Calculations on MnRhAu₂ (I4̄m2) with r²SCAN + SOC yield a m_orb(Mn) for M ∥ c of 0.010 μB and a m_orb(Mn) for M ∥ a of 0.011 μB.

Calculations on a Na antisite on the Hg site (Na_{Hg}) in Na₄HgP₂ (R3̄m) with DD-RSH-CAM (remark: further charges may be stable) yield a charge-state transition level (0/-) referenced to the VBM of 0.65 eV and a charge-state transition level (0/-) under the CBM of 1.47 eV.

With r²SCAN + SOC, we obtain for MnPd₅Zn₂ (I4/mmm) a m_orb(Mn) for M ∥ c of 0.014 μB and a m_orb(Mn) for M ∥ a of 0.014 μB.

Calculations on V₂Pd₆Pt (C2/m) with r2SCAN meta-GGA yield an EFG tensor eigenvalue Vzz for Pt of -13.8 ×10²¹ V/m² and a Pt quadrupolar asymmetry parameter ηQ of 0.16.